amorphous Al2O3 with an unpassivated surface, reaction Al(acnac)* + Hacnac(g) → Al(acnac)2* + H* (on O) (acnac = 4-iminopent-2-en-2-olate) at a top Al atom (originally bonded to 3 O), 1.11 nm² surface cell; RPBE//r2SCAN+rVV10 (remark: not checked against measurements; a state may be metastable; crowded by its periodic images; one patch of a glass that a learned potential made); reaction energy of the ligand's uptake -0.87 eV
gaseous FeF(CO), name: carbonylfluoroiron; PBE0-D3(BJ)//ωB97X-D3(BJ) (remark: not checked against measurements); adiabatic ionization energy 8.04 eV; vertical electron affinity 1.03 eV; adiabatic electron affinity 1.21 eV; anion vertical detachment energy 1.36 eV
CH3C(CH2)CH3* on Si-terminated Mo3Si(110); detailed balance with unit sticking on rev-vdW-DF2 (remark: this method missed its lab check on binding energies); log10 of the desorption rate constant in s⁻¹ (200 °C) 10.5; log10 of the desorption rate constant in s⁻¹ (300 °C) 11.4; log10 of the desorption rate constant in s⁻¹ (400 °C) 12.0
4H-silicon carbide (P63mc, hexagonal), carbon-nitrogen pair (C_i–N_i), 4H polytype, charge +1, Cs symmetry, local vibrational mode: the highest of 5; RPBE at r2SCAN's lattice; harmonic wavenumber 1596 cm-1
formation of SiHF(GeH3)(SiH3) and GeH4 from HF and SiH(GeH3)2(SiH3) in aqueous solution, solutes in molecular (undissociated) form, 1 M in pure water, implicit solvation only; ωB97M-V/C-PCM//B3LYP-D4 (remark: checked against only a few measurements); Gibbs energy of reaction at 25 °C -80.3 kJ/mol
Cu(CH3)* → Cu* + CH3* on the Cu(111) surface; harmonic transition-state theory on optB88-vdW//rev-vdW-DF2 (remark: the same calculation in rev-vdW-DF2 missed its lab check on barriers); log10 of the forward rate constant in s⁻¹ (200 °C) 6.8; log10 of the forward rate constant in s⁻¹ (300 °C) 7.7; log10 of the forward rate constant in s⁻¹ (400 °C) 8.4; log10 of the backward rate constant in s⁻¹ (300 °C, per site at unit coverages) 10.9
amorphous InGaO_x (In/Ga = 1/1), O atom (bonded to 2 In and 1 Ga at 1.83 to 2.16 Å), sample 2, generated by quenching, no defect introduced; LAK on r2SCAN geometries (remark: such values missed their lab check; a learned potential made the glass); quadrupole coupling C_Q of ¹⁷O -2.51 MHz
short-circuited TiN(111)/AlN(0001)/TiN(111) capacitor with a wurtzite film and Ti-terminated electrodes, d = 12 cation planes, B1-phase TiN strained to be commensurate with the film, one domain, abrupt junctions, P pointing toward higher plane numbers; r2SCAN+rVV10 (remark: not checked against measurements); mean cation Bader charge in cation plane 7 2.40 e; mean cation Bader charge in cation plane 8 2.40 e; mean cation Bader charge in cation plane 9 2.40 e; mean cation Bader charge in cation plane 10 2.40 e; mean cation Bader charge in cation plane 11 2.40 e; mean cation Bader charge in cation plane 12 1.46 e
the reaction HfCl2* → HfCl* + Cl* on Hf/N-terminated HfN(100); r2SCAN+rVV10//rev-vdW-DF2 (remark: the same calculation in rev-vdW-DF2 missed its lab check); activation barrier from the adsorbed reactant 1.34 eV
O_i near the a-Al2O3/a-InGaZn4O7 interface, 0.6 Å into the amorphous InGaZn4O7 from interface 2, bonded to 1 In + 1 O + 1 Zn at charge 0, bonded to 1 Al + 2 In + 1 Zn at charge -2, Fermi level at the VBM of amorphous InGaZn4O7, against O2 molecules; r²SCAN (remark: one site in one model; not checked against measurements); formation energy (charge 0) 0.52 eV
brookite TiO2 with 4 La for Ti and 2 O vacancies in 8 formula units, lowest in energy of the arrangements tried, cell shape and volume relaxed, space group P1; HSE06 on r2SCAN+rVV10 geometries (remark: not checked against measurements; the brookite cell is probably only metastable; the brookite cell is partly reconstructed; the brookite cell's phonons weren't tested); calculated band gap 5.1 eV
cubic gallium arsenide, fluorine incorporated on the arsenic sublattice (F_As), charge +1, spin 1/2, about Cs symmetry, nucleus: F with 2 Ga at 2.04 to 2.05 Å, part of the defect, 3.13 Å from the atom with the most spin; DD-PBE0 on HSE06 geometries (remark: this charge is never the stable one); isotropic ¹⁹F hyperfine coupling a 502 MHz; axial ¹⁹F hyperfine coupling b (A∥ = a + 2b) 24.0 MHz; net spin on the atom (in its Voronoi cell) 0.076 electrons
amorphous InGaZnO4, Zn atom (bonded to 4 O; 3.64 Å from the defect) at an O vacancy holding one H (charge -1; as H on metal; the missing O was bonded to 2 Ga and 1 Zn; nearest metals Zn at 1.6 Å, Ga at 1.8 Å, Ga at 1.9 Å, Zn at 3.2 Å and In at 3.3 Å); r²SCAN (remark: not checked against measurements; a learned potential made the glass; it may ionize in a larger cell; metals trap two of the electrons, and in HSE06 such forms are almost never as stable as charge +1; without the cell's charged background, about 0.2 eV higher per unit of positive charge; with the core hole its sign may differ); initial-state Zn 1s binding-energy shift (relative to its element's mean in the defect-free film) -0.48 eV; initial-state Zn 1s binding-energy shift (relative to the same atom without the defect) 0.04 eV
gaseous SiCl3(OiPr), name: trichloro(isopropoxy)silane; ωB97M-V without VV10//ωB97X-D3(BJ) (remark: not checked against measurements); mean static electronic polarizability 15.5 Å³
Ca-Ti co-doped wurtzite GaN with 16.7% Ca and 16.7% Ti on the cation sites, unstressed, disorder represented by a single Ga32Ca8Ti8N48 quasirandom cell; r2SCAN+rVV10; effective coordination number of N 3.5; mean bond length of N 1.962 Å
Si0.5Ge0.5(100)-(2×1) slab with every dimer atom bonded to a single Cl, etch step (*Ge)(*GeCl)(*Si)SiCl + Cl2(g) → (*Ge)(*Si)SiCl2 + *GeCl2 (Cl2 breaking the Si-Ge dimer bond), 1.22 nm² surface cell; r2SCAN+rVV10 (remark: this method missed its lab check on barriers; a lower path may exist; one random arrangement of the alloy); activation barrier (from the adsorbed state) 1.17 eV; transition-state energy (relative to the separated reactants) 0.96 eV; reverse barrier 2.72 eV; overall barrier (largest rise from any state to a later one) 1.17 eV
bare W(110), reaction [C2H3O2]* + Ru(tmm)(CO)3 → [C2H3O2]Ru(tmm)(CO)2* + CO (Ru(tmm)(CO)3 = tricarbonyl(trimethylenemethane)ruthenium) at a full inhibitor layer of acetic acid (bound by AcOH → C2H3O2* + ½ H2; 7.4 per nm²), 1.48 nm² cell, gas at 10 Pa; transition-state theory on optB88-vdW//r2SCAN+rVV10 (remark: not checked against measurements; with estimated vibrations); log10 of the rate constant of desorption of the gaseous product in s⁻¹ (250 °C) 12.6
B/P co-doped amorphous silica (3 B and 2 P per 14 Si, Si28B6P4O75 supercell), reaction B-O + H2O → B-OH + H-O of one molecule with one B-O bond, in the pre-reaction complex at a representative 1.38 Å B–O bond, attacked B coordinated by 3 O, leaving O by 1 B and 1 P at 142° to the bond; r2SCAN+rVV10 (remark: the glass is a bond-switching model); distance from the attacked B to the leaving O 1.38 Å; distance from the attacked B to the molecule's O 4.42 Å; distance from the molecule's O to the transferred H 0.97 Å; distance from the leaving O to the transferred H 4.37 Å
Ga12 Lu4 Pd1 (Im-3m, cubic), crystal structure from r2SCAN; HSE06 + Boltzmann transport with a constant mean free path (remark: not checked against measurements); transverse orbital magnetoresistance Δρ/ρ (averaged over three axes, with field times mean free path at 100 T nm) 9.1 %; transverse orbital magnetoresistance Δρ/ρ (averaged over three axes, with field times mean free path at 1000 T nm) 250 %; longitudinal orbital magnetoresistance Δρ/ρ (averaged over three axes, with field times mean free path at 100 T nm) 5.4 %; longitudinal orbital magnetoresistance Δρ/ρ (averaged over three axes, with field times mean free path at 1000 T nm) 41 %
amorphous phase of In-Ga-Zn-O with 2:1:1 cation stoichiometry, In atom (bonded to 6 O at 2.09 to 2.29 Å), sample 3, generated by quenching, no defect introduced; r²SCAN (remark: such values missed their lab check, which had only other elements; a learned potential made the glass); quadrupole coupling C_Q of ¹¹⁵In -93 MHz; field-gradient asymmetry η 0.58
anatase titanium dioxide, ruthenium incorporated on the titanium sublattice (Ru_Ti), dopant-favourable growth limit, (Δμ_Ru, Δμ_Ti) = (0, -6.41) eV with respect to the elements; r2SCAN with HSE06 band edges (remark: not checked against measurements); formation energy with Fermi level at valence band top (charge +4) -4.13 eV; formation energy with Fermi level at valence band top (charge +3) -3.46 eV; formation energy with Fermi level at valence band top (charge +2) -2.48 eV; formation energy with Fermi level at valence band top (charge +1) -1.39 eV; formation energy with Fermi level at valence band top (charge 0) 1.06 eV; formation energy with Fermi level at valence band top (charge -1) 4.06 eV
OH-terminated amorphous SiO2 (4.1 OH nm⁻²), reaction [C4H10O3P]* + Ru(dmbd)(CO)3 → [C4H10O3P]Ru(dmbd)(CO)2* + CO (Ru(dmbd)(CO)3 = tricarbonyl(2,3-dimethylbutadiene)ruthenium) at a full inhibitor layer of butylphosphonic acid (bound by BuPO3H2 + OH* → PC4H10O3* + H2O; 3.4 per nm²), less one molecule per cell,, 1.45 nm² supercell; r2SCAN+rVV10 (remark: an unconfirmed saddle; one patch of a glass that a learned potential made; the reference layer relaxed to a lower form; the slab has a lower form); Bader charge of the reacting O atom at the transition state -1.52 e; Bader charge of the reacting Ru atom at the transition state 0.88 e; Bader charge of the reacting C atom at the transition state 1.09 e
wurtzite aluminum nitride (P63mc, hexagonal), chlorine incorporated on the nitrogen sublattice (Cl_N), charge -1, spin 1/2, about Cs symmetry, nucleus: N with 4 Al at 1.88 to 1.99 Å, 1.99 Å from the atom with the most spin, mean of 2 alike; PBEsol on HSE06 geometries; isotropic ¹⁴N hyperfine coupling a 11.5 MHz; axial ¹⁴N hyperfine coupling b (A∥ = a + 2b) 0.90 MHz; quadrupole coupling eQVzz/h of ¹⁴N -0.34 MHz; net spin on the atom (in its Voronoi cell) 0.026 electrons
trigonal Te (P3121), Ge on Te's site; DD-RSH-CAM (remark: a further charge may be stable; this method missed its lab check); highest stable charge 0.00 e; lowest stable charge -2 e
AlAs (F-43m), Sn on As's site at the antiphase boundary on (110), after sliding sideways from the ideal structure, charge -1; PBEsol on r2SCAN geometries (remark: not checked against measurements; the reference site may not be converged); segregation energy (on the site nearest the fault plane, negative if bound) -0.729 eV
the reaction SiHN(CH3)2* → SiN(CH3)2* + H* on Si-terminated ZrSi2(021) (axes c < a < b); optB88-vdW//rev-vdW-DF2 (remark: the same calculation in rev-vdW-DF2 missed its lab check); activation barrier from the adsorbed reactant 0.30 eV
CdSe (cadmium selenide) (P63mc, hexagonal), IDB*-type inversion domain boundary on the (10-10) plane, translation state displaced in-plane from the ideal structure, recurring with a period of 30 Å; r²SCAN (remark: not checked against measurements; a shift away from the gap comes only from the repetition); calculated band gap narrowing -0.015 eV; valence band edge relative to the perfect crystal's 0.003 eV; conduction band edge relative to the perfect crystal's 0.018 eV
NO adsorbed on a bare NiSi(010) slab, Pnma convention with the shortest lattice constant along b, coverage 0.89 per nm², reacted: split into N (on Ni and Si) and O (on Si), 1 N-O bond opened; r2SCAN+rVV10 (remark: not checked against measurements; the thin slab distorts; the surface is metastable, as it has a lower form; other products may be lower); reactive adsorption energy from the gas (negative if exothermic) -6.07 eV
InP (F-43m), extrinsic stacking fault on (111); HSE06 on r2SCAN geometries (remark: not checked against measurements); fault energy 16.2 mJ/m²
rhombohedral antimony(III) telluride (R-3m, rhombohedral), gallium incorporated on the antimony sublattice (Ga_Sb); r2SCAN+rVV10 with HSE06 band edges (remark: an unsure finite-size correction; a charge may not be stable; this method missed its lab check on levels); zero phonon line (electron capture at charge -1) 0.24 eV; relaxation energy (electron capture at charge -1) 0.11 eV
Cl at the coincidence heterointerface formed by Ta-terminated trigonal Ta2N(0001) and Cu(111), one impurity atom per 0.72 nm², near-coincidence match of 13:9 surface cells, in-plane rotation 13.9°, misfit accommodated by straining Ta2N -1.2% and -1.2%; r²SCAN (remark: this method missed its lab check; an idealized interface, with no sites tried inside the Ta2N; the conductor would break within itself first); Rice-Wang change in the work of separation per solute atom (negative if embrittling) (solute on the Cu fracture surface) -3.48 eV; change in the work of separation per area (solute on the Cu fracture surface) -0.77 J/m²
Ga-doped wurtzite Al0.83Sc0.17N with Ga on 8.33% of cation sites, σ = 0, monodomain, single SQS configuration, Al36Sc8Ga4N48; HSE06 (remark: the same calculation in r2SCAN+rVV10 missed its lab check); piezoelectric constant d33 9.7 pm/V; piezoelectric constant d31 -3.8 pm/V; piezoelectric constant d15 -2.7 pm/V; piezoelectric constant d33,f of a clamped film (along c) 6.50 pm/V